La₅Ga₂ [Ibam], (010)-oriented surface, thickness t = 15.0 Å
functional: MACE-MPA-0 (machine-learned potential)
specific surface energy: 0.8 J m-2

CrFeSb₄ [P2/m], (110)-oriented surface, thickness t = 8.3 Å
functional: PBEsol
specific surface energy: 1.0 J m-2

Ag₂CuAl₂ [R3m], (112̄0)-oriented surface, thickness t = 5.7 Å
functional: r²SCAN
specific surface energy: 1.1 J m-2

CaMnRhP₂ [I4̄m2], (100)-oriented surface, thickness t = 3.9 Å
functional: PET-OMat-S (machine-learned potential)
specific surface energy: 1.3 J m-2

C40 titanium disilicide, (0001)-oriented surface, thickness t = 8.7 Å
functional: PET-OMAD-S (machine-learned potential)
specific surface energy: 2.0 J m-2

Se [Cmcm], (110) surface, 8.7 Å film
functional: r²SCAN
remark: doubtful: it includes the strain energy of another functional's geometry
specific surface energy: 0.2 J m-2
experimental value: Se (P3121): mean surface energy = 0.291 J/m² (sessile drop)

MgYAl [P6̄2m], (101̄0)-oriented surface, thickness t = 12.6 Å
functional: HSE06
remark: doubtful: it includes the strain energy of another functional's geometry
specific surface energy: 1.4 J m-2

YIrZn [Cmcm], (100)-oriented surface, thickness t = 4.1 Å
functional: PBEsol
specific surface energy: 1.5 J m-2